Computed values

At the RPBE level, a normal Al-O bond in the near-interface region of Al2O3 on In-terminated InAs(001) (2.4 Å into the amorphous Al2O3 from interface 1, the upper cation-terminated (001) face of InAs against Al2O3, total charge 0, reaction: among the atoms of Al-O + H2, a step that breaks O-Al, O-Al, Al-O, Al-O, Al-O, Al-O and H-H and forms In-H, Al-O, Al-O, O-Al and O-H) (remark: one path at one site in one model; not checked against measurements) shows a ΔEIS vs. neutral site + H2(g) of 0.77 eV and a FS energy referenced to the separated reactants, neutral site and gas-phase H2 of 0.87 eV.
At the RPBE level, a regular Hf-O bond near the interface of amorphous HfO2 on monolayer MoS2 (1.6 Å into the amorphous HfO2 from interface 1, total charge 0, reaction: Hf-O + H2 → Hf-H + H-O) (remark: one path at one site in one model; not checked against measurements) shows a ΔEIS vs. neutral site + H2(g) of 1.18 eV, a transition-state energy relative to the isolated neutral site and gas-phase H2 of 1.76 eV and a FS energy referenced to the separated reactants, neutral site and gas-phase H2 of 1.57 eV.
At the r2SCAN+rVV10 level, an ordinary Si–N bond near the interface between the Si3N4 film and the polar surfaces of Al0.25Ga0.75N (1.1 Å into the amorphous Si3N4 from interface 2, the N face, (000-1), of Al0.25Ga0.75N against Si3N4, total charge 0, reaction: Si-N + H2 → Si-H + H-N) (remark: one path at one site in one model; the bonds that change differ from those named; not checked against measurements) shows a ΔEIS vs. neutral site + H2(g) of 0.01 eV, a transition-state energy relative to the isolated neutral site and gas-phase H2 of 2.41 eV and a FS energy referenced to the separated reactants, neutral site and gas-phase H2 of 0.25 eV.
At the DFT-r2SCAN level, an O vacancy near the interface of amorphous Hf0.5Zr0.5O2 on amorphous SiO2 (5.4 Å into the amorphous SiO2 from interface 1, total charge 0, reaction: Si-Si + H2 → Si-H + H-Si) (remark: one path at one site in one model; not checked against measurements) shows a ΔEIS vs. neutral site + H2(g) of -0.04 eV and a transition-state energy relative to the isolated neutral site and gas-phase H2 of 3.26 eV.